First-principles data

- (101) surface of α-cristobalite SiO2 with a single-silanol density of 4.9 nm⁻², C atom (in C10H26HfN3; bonded to 2 H, N and C; one of 5 alike) of the adsorbed product of the step O-Hf(NEt2)3* → O-Hf(NHEt)(NEt2)2* + CH2=CH2 (earlier: Hf(NEt2)4 binds at O-H and loses NEt2 as HNEt2), surface coverage 0.61 nm⁻²: r2SCAN on r2SCAN+rVV10 geometries (remark: the product may have lower forms) Bader charge of C (ground state) 0.43 e, Bader charge of C (with the core hole, counting its charge) -0.73 e, adsorbate's gain of Bader electrons with the core hole (which overstates the charge transfer) 0.09, range of the initial-state C 1s shifts over the like atoms (highest less lowest) 0.42 eV
- bare monoclinic HfO2(001), C atom (bonded to H and 2 C) of intact adsorbed acetylacetone (enol), coverage 0.95 per nm²: r2SCAN on r2SCAN+rVV10 geometries (remark: the surface is metastable, as it has a lower form; at best metastable, as a reacted form is lower; a bond of the surface opens) Bader charge of C (ground state) 0.12 e, Bader charge of C (with the core hole, counting its charge) -1.24 e, adsorbate's gain of Bader electrons with the core hole (which overstates the charge transfer) 0.21
- (2×2)-O/Ru(0001) (0.25 ML, hcp hollow), C atom (bonded to H, 2 C and Pt; one of 2 alike) of intact adsorbed Pt(MeCp)Me3, surface coverage 0.99 nm⁻²: r2SCAN on r2SCAN+rVV10 geometries (remark: partly dissociated, with a bond stretched by over 18%) Bader charge of C (ground state) -0.04 e, Bader charge of C (with the core hole, counting its charge) -1.23 e, adsorbate's gain of Bader electrons with the core hole (which overstates the charge transfer) 0.74